At the DFT (r2SCAN) level, orthorhombic Sc$_{3}$AsS (space group Pnma) shows a mean Bader basin volume (Sc) of 13.4 Å³, a mean Bader basin volume (As) of 29.5 Å³ and a mean Bader basin volume (S) of 26.0 Å³.